[r²SCAN] ordered YGa₁.₅Al₁.₅B₄O₁₂ [P1, No. 1], (011̄) slab: surface formation energy = 0.96 J m⁻²
[r²SCANh] Mg16Sn16BiP31 [C2]: computed Eg = 2.02 eV
[HSE] Cu₃Mo₂O₉ [P1̄, No. 2]: computed direct band gap = 3.58 eV, density ρ = 4.43 g/cm³, energy relative to competing phases = -9 meV/atom
[r²SCAN+rVV10] Tl6CdBr8 [Fm-3m]: modulus of elasticity in shear = 7 GPa, E-modulus = 19 GPa
[r²SCAN+U] Pt₂AlCrO₈ [Immm, No. 71], neutral missing oxygen atom, O-rich: formation enthalpy = 2.64 eV
[r²SCAN+U] La₂₄ScTi₇O₄₈ [Cm, No. 8] (remark: the magnetic order is undecided): magnetization M = 0.09 Bohr magnetons per atom
[HSE] Cu2HgGeTe3S [Cm]: computed direct band gap = 0.52 eV, density ρ = 6.39 g/cm³, energy relative to competing phases = 32 meV/atom
[r²SCAN] Ta₈Mn [I4/mmm, No. 139], (110) slab: surface formation energy = 2.44 J m⁻²
[r²SCAN+rVV10] FeCo₄Al [C2/m, No. 12] (remark: 72% if the elements aren't told apart): fraction of the Wulff shape covered by the predominant {hkl} family = 26 %
[r²SCAN] Hf₄BN₂ [Cmcm, No. 63]: magnetization M = 0.00 Bohr magnetons per atom
[r²SCAN+rVV10] Cu₂BeGeTe₄ [I4̄, No. 82], neutral missing tellurium atom, Te-rich: formation enthalpy = 2.22 eV
[r²SCAN] Fe2WO6 [Pbcn]: modulus of elasticity in shear = 73 GPa, E-modulus = 195 GPa
[r²SCAN] ordered Mg₀.₅Cd₀.₅SnP₂ [I4̄, No. 82], (105) slab (remark: may be polar): surface formation energy = 0.90 J m⁻²
[r²SCAN] Ti₄BN₂ [Cmcm, No. 63]: heat of formation = -1.44 eV atom⁻¹
[the study of doping limits (r²SCAN+rVV10, against HSE06's band edges)] Zn₃Te₂Se [Cc, No. 9]: depth of the n-type pinning level below the bottom of the conduction band = 0.292 eV, p-type dopability limit above the valence band edge = -0.54 eV
[r²SCAN] Fe₇Co₄Ga [P4/mmm, No. 123], (100) slab, slab: large: E_ads(S) from r2SCAN = -2.73 eV
[HSEsol] Mg5Se4S [Immm]: heat of formation = -1.47 eV atom⁻¹
[r²SCAN+rVV10] NaP5 [Pnma]: heat of formation = -0.24 eV atom⁻¹
[r²SCAN] Ba₃Ga₄O₉ [P1̄, No. 2], (101) slab: surface formation energy = 0.79 J m⁻²
[the study of doping limits (r²SCAN+rVV10, against HSE06's band edges)] InAl₂As₃ [Cc, No. 9]: depth of the n-type pinning level below the bottom of the conduction band = -0.131 eV, p-type dopability limit above the valence band edge = -0.35 eV
[r²SCAN] Fe₁₁Rh₅ [P4/mmm, No. 123]: density ρ = 9.14 g/cm³, energy relative to competing phases = 4 meV/atom, atomisation energy per atom = 5.09 eV atom⁻¹, D(EF) = 0.35 per eV per atom
[a fit to the RPA's screening (on r²SCAN's bands)] delta-bismuth triborate: range-separation parameter μ = 1.47 Å⁻¹
[r²SCAN] Ag₂Te₄O₁₁ [P1̄, No. 2]: modulus of elasticity in shear = 40 GPa, E-modulus = 106 GPa
[r²SCAN+rVV10] Ba2In5As5 [Pnma]: magnetization M = 0.00 Bohr magnetons per atom